PBE barriers and bonds in kinetic Monte Carlo gives the −2%-strained Pd(100) surface at 368 K under an incident Pd flux of 0.001 ML/s a base-10 logarithm of the areal density of islands in cm⁻² of 12.13 and a fraction of the seed layer still exposed at 1 ML of 12.7 %.
PBE barriers and bonds in kinetic Monte Carlo predicts that the −2%-strained Al(100) surface at 385 K under an incident Al flux of 100 ML/s has a base-10 logarithm of the areal density of islands in cm⁻² of 12.97 and a fraction of the seed layer still exposed at 1 ML of 8.16 %.